First-principles data

compound & symmetry & system & functional & remark & result \\
\hline
C14 HfFe₂ & - & (0001) surface, terminated by Hf over Fe & r2SCAN & - & work function 3.85 eV \\
Ba₄GeSiS₈ & Pmc2₁, No. 26 & (010) surface, terminated by Ba over 2 S, from the bulk band edges & r²SCAN+rVV10 & - & electron affinity 1.91 eV \\
ZB indium phosphide & - & Sn_{P} defect & DD-RSH-CAM & further charges may be stable & zero phonon line (hole capture at charge -1) 0.77 eV; relaxation energy (hole capture at charge -1) 0.23 eV; mean phonon energy (hole capture at charge -1) 23 meV; lower bound on the Huang Rhys factor (hole capture at charge -1) 9.9; classical barrier to nonradiative capture (hole capture at charge -1) 0.32 eV; emission peak if radiative (hole capture at charge -1) 0.54 eV \\
CaGe2O5 & P-1 & (010) surface, ending in O over CaGeO, from the bulk band edges & r2SCAN & - & ionization potential 6.97 eV \\
Ba₈PdAu₃ & R3̄m, No. 166 & - & r²SCAN+rVV10 & - & layer strain when freed 0.8 %; layer spacing in the crystal 7.33 Å; shortest contact between layers 4.65 Å \\
Sc₃Au₂Ga₄ & C2/m, No. 12 & (010) surface, terminated by Sc₃Au₂Ga₄ over Sc₃Au₂Ga₄ & r2SCAN & - & tensile surface stress averaged over directions 1.8 N/m \\
ZrTa2C3 & Immm & (011) surface, ending in half a plane of Zr over C & r2SCAN & - & work function 2.12 eV \\
wurtzite InN & P63mc & O on N's site, in equilibrium with the phases into which the crystal would decompose & r²SCAN with HSE06 band edges & further charges may be stable; Its formation energy is below zero at every Fermi level, so either the crystal takes up this defect in bulk, or a competing phase that would limit it isn't listed & formation energy with Fermi level at valence band top (charge +1) -1.36 eV; formation energy with Fermi level at valence band top (charge 0) -0.69 eV \\
NbAu₂ & P6/mmm, No. 191 & (101̄0) surface, terminated by Au over Nb & r2SCAN & - & surface energy 2.07 J/m² \\
Ba₃Lu₂O₇ & I4/mmm, No. 139 & (105) surface, terminated by BaLu₂O₂ over Ba & r2SCAN & - & work function 3.94 eV \\
ZnBeTe₂ & Pmn2₁, No. 31 & (010) surface, terminated by ZnTe over BeTe, from the bulk band edges & HSE06 & - & ionization potential 5.49 eV \\
Ba₂SrTeO₆ & R3̄, No. 148 & Sb_{Te} defect & r²SCAN with HSE06 band edges & - & emission width at 300 K (electron capture at charge 0) 0.72 eV \\